Calculated properties

BaSr2MgSe4 in Cmcm by r²SCAN+rVV10 → Ba 5p electron count per atom (filled states) 6.0, barycentre of the filled part of the Ba 5p band referenced to the valence band edge E_v -12.61 eV, Se 4p electron count per atom (filled states) 5.5, barycentre of the filled part of the Se 4p band referenced to the valence band edge E_v -1.37 eV
tetragonal HfPb2O6 in No. 136 by r2SCAN meta-GGA → Pb 6s electron count per atom (filled states) 0.9, barycentre of the filled part of the Pb 6s band referenced to the valence band edge E_v -6.95 eV, Pb 6p electron count per atom (filled states) 0.8, barycentre of the filled part of the Pb 6p band referenced to the valence band edge E_v -3.42 eV, Hf 5d electron count per atom (filled states) 1.6, barycentre of the filled part of the Hf 5d band referenced to the valence band edge E_v -2.92 eV
monoclinic Sn2GeS4 in No. 14 by r²SCAN+rVV10 → Sn 5s electron count per atom (filled states) 1.9, barycentre of the filled part of the Sn 5s band referenced to the valence band edge E_v -5.00 eV, Sn 5p electron count per atom (filled states) 1.6, Ge 4s electron count per atom (filled states) 1.2, barycentre of the filled part of the Ge 4s band referenced to the valence band edge E_v -10.32 eV, Ge 4p electron count per atom (filled states) 2.2
rhombohedral ordered Hg0.8Zn0.2Te in No. 160 by r²SCAN+rVV10 → Te 5p electron count per atom (filled states) 4.9, centre of gravity of the occupied Te 5p states with respect to the Fermi energy -2.59 eV
monoclinic AgPd2Sb2 in No. 12 by r2SCAN meta-GGA → Pd 4d electron count per atom (filled states) 9.4, centre of gravity of the occupied Pd 4d states with respect to the Fermi energy -3.36 eV, Ag 4d electron count per atom (filled states) 9.8, centre of gravity of the occupied Ag 4d states with respect to the Fermi energy -5.06 eV, Sb 5s electron count per atom (filled states) 1.7, centre of gravity of the occupied Sb 5s states with respect to the Fermi energy -9.61 eV
6H-FeBaO3 by r²SCAN+U → Ba 5p electron count per atom (filled states) 5.9, centre of gravity of the occupied Ba 5p states with respect to the Fermi energy -10.89 eV, Fe 3d electron count per atom (filled states) 5.7, centre of gravity of the occupied Fe 3d states with respect to the Fermi energy -6.23 eV, O 2p electron count per atom (filled states) 5.1, centre of gravity of the occupied O 2p states with respect to the Fermi energy -2.79 eV
tetragonal Fe2SrAs2 in No. 139 by r2SCAN meta-GGA → Fe 3d electron count per atom (filled states) 6.7, centre of gravity of the occupied Fe 3d states with respect to the Fermi energy -2.99 eV, As 4s electron count per atom (filled states) 1.7, centre of gravity of the occupied As 4s states with respect to the Fermi energy -11.57 eV, As 4p electron count per atom (filled states) 4.3, centre of gravity of the occupied As 4p states with respect to the Fermi energy -3.52 eV
tetragonal Cu2YLaAs4 in No. 99 by r2SCAN meta-GGA → As 4s electron count per atom (filled states) 1.6, centre of gravity of the occupied As 4s states with respect to the Fermi energy -10.89 eV, As 4p electron count per atom (filled states) 3.7, centre of gravity of the occupied As 4p states with respect to the Fermi energy -3.06 eV